crystal, space group, system, method, remark, result
ordered Hf0.5Zr0.5O2, Pc, "Ga-H pair (Ga_{Hf}–H_{i}), polar orthorhombic phase, Hf and Zr in alternate (001) planes, charge +1, spin 1/2, about C1 symmetry, nucleus: Hf with 7 O at 2.09 to 2.29 Å, 3.49 Å from the atom with the most spin", hybrid DFT (HSE06), "a lower, rearranged state exists; the isotropic part lacks core polarization", ¹⁷⁷Hf isotropic hyperfine parameter a_iso -11.8 MHz; ¹⁷⁷Hf dipolar HFC A_dip (A∥ = A_iso + 2A_dip) -0.34 MHz
H-terminated Si(110) (apart from the reaction site), -, "band of the umbrella of GeH3 bonded to Si (2 modes per cell) at the reacting site after the step Ge2H6(g) → GeH3* + GeH3* (at two top atoms that face each other across a trough (bare Si and bare Si)), simulation cell of 1.3 nm²", r2SCAN+rVV10, the product may have lower forms, harmonic wave number of the lowest-energy mode in the band 764 cm^-1; highest harmonic normal-mode frequency within the band 791 cm^-1; harmonic wavenumber ν̃ probed by a surface-normal electric field 791 cm^-1; harmonic frequency for in-plane polarization 764 cm^-1
orthorhombic Sb2Se3, -, Ti at an interstitial site (Ti_{i}), hybrid DFT (HSE06), a lower state may be missing; this method missed its lab check on levels, zero-phonon line energy E_ZPL for capture of an electron by the defect with charge +4 0.85 eV; reorganization energy for electron capture by the q = +4 defect 0.18 eV; average vibrational quantum for electron capture by a centre of charge +4 22 meV; lower limit of the Huang-Rhys parameter for electron capture at q = +4 8.2; classical barrier height E_b for radiationless electron capture at defect charge +4 0.63 eV; vertical emission energy for radiative electron capture by the +4 state 0.67 eV
NbI5 on Si-terminated NbSi2(10-12) with 9.8 H atoms per nm² preadsorbed, -, A = 1.53 nm², r2SCAN+rVV10//rev-vdW-DF2, "the same calculation in rev-vdW-DF2 missed its lab check on clean surfaces; the surface itself rearranges; the layer rearranges into a higher form than its reference, and a lower one may exist", adsorption energy (negative values indicate binding) -2.18 eV
CH3CH2OH(ads) → CH2CH2OH(ads) + H(ads) on Ru(0001) at a C2H5 precoverage of 4.9 nm⁻², -, A = 1.02 nm², RPBE//rev-vdW-DF2, not checked against measurements; the layer has a lower arrangement that the search missed; the search may have missed a lower arrangement of the layer, reaction energy with each species adsorbed separately 0.68 eV
amorphous Ga-Zn oxide (Ga:Zn = 1:1), -, "Zn atom (bonded to 4 O at 1.94 to 2.14 Å) (the lower in coupling of 2 such), defect-free, quenched sample 4", r2SCAN with semicore states, such values missed their lab check; a learned potential made the glass, ⁶⁷Zn NQCC (C_Q) 18.6 MHz
a-Ga-Zn-O (cation ratio Ga:Zn = 2:1), -, "Ga atom (bonded to 4 O; 2.90 Å from the defect) at interstitial H (charge -1; as H on metal; nearest metals Ga at 1.6 Å, Zn at 2.1 Å, Zn at 2.8 Å, Ga at 2.9 Å and Zn at 3.5 Å)", LAK on r2SCAN geometries, "such values missed their lab check; a learned potential made the glass; usually not the lowest form at this charge; includes a lasting rearrangement of the glass; the sign means little, as η is near 1", ⁷¹Ga quadrupolar coupling constant C_Q -19.9 MHz
4H-SiC, P63mc, "B-Cl pair (BC–ClC), 4H polytype, charge +1, spin 1/2, on the hexagonal site of C and the quasi-cubic site of C, about Cs symmetry, nucleus: C with 4 Si at 1.83 to 1.91 Å, 1.83 Å from the atom with the most spin, mean of 2 alike", hybrid DFT (HSE06), -, isotropic ¹³C hyperfine coupling constant 30.8 MHz; anisotropic ¹³C HFC A_aniso (A∥ = A_iso + 2A_aniso) 2.15 MHz; Voronoi spin population of the atom 0.032 electrons; spin-up minus spin-down s occupation in the atom's PAW sphere 0.004 electrons; p-projected spin magnetization within the atom's PAW sphere 0.005 electrons
clean Mo(110) surface, -, "band of the antisymmetric deformation of CH3 bonded to C (the lower in wavenumber of 2 such; one mode per cell) at the reacting site after the step ZnEt2 → ZnEt* + Et*, simulation cell of 1.1 nm²", rev-vdW-DF2, not checked against measurements; the product may have lower forms, out-of-plane IR intensity per cell 0.0 km/mol
a-In-Zn-O (cation ratio In:Zn = 2:1), -, "O atom (neighbours Zn at 1.91 Å (which has 4 O), Zn at 1.92 Å (4 O), In at 2.09 Å (5 O), Zn at 2.11 Å (5 O); 3.36 Å from the defect) at an O vacancy holding one H (charge -1; as H on metal; the missing O was bonded to 3 In; nearest metals In at 1.9 Å, In at 2.0 Å, In at 2.7 Å, Zn at 3.0 Å and Zn at 3.1 Å)", r2SCAN ΔSCF, "not checked against measurements; a learned potential made the glass; it may ionize in a larger cell; metals trap two of the electrons, and in HSE06 such forms are almost never as stable as charge +1; without the cell's charged background, about 0.2 eV higher per unit of positive charge", ΔE_B(O 1s) with respect to the pristine-film O average -0.07 eV
aqueous cleavage of the Si-Sb bond of SiH2(OH)-SbH2 (a cluster model of antimony-doped silicon) by acid hydrolysis with H3O⁺, -, "3 extra explicit H2O, [etchant] = 1 M, associative pathway", PBE0-D3(BJ)/SMD//B3LYP-D4, "this method missed its lab check; no saddle was found, so a constrained structure stands in for it; probably too high, as the hydronium must stay beside the bond", "G_rel(TS2) at 25 °C (Si–O bond making, isolated reactants = 0) 104.9 kJ mol⁻¹"
a-In-Ga-O (cation ratio In:Ga = 1:5), -, "O atom (bonded to 2 Ga; 3.16 Å from the defect) at interstitial H (charge +1; as a hydroxyl; nearest metals Ga at 2.4 Å, Ga at 2.5 Å, Ga at 2.6 Å, Ga at 2.8 Å and Ga at 3.1 Å)", DFT (r2SCAN), "such values missed their lab check; a learned potential made the glass; includes a lasting rearrangement of the glass; the sign means little, as η is near 1", nuclear quadrupole coupling constant C_Q of ¹⁷O -5.33 MHz; electric field gradient asymmetry parameter 0.98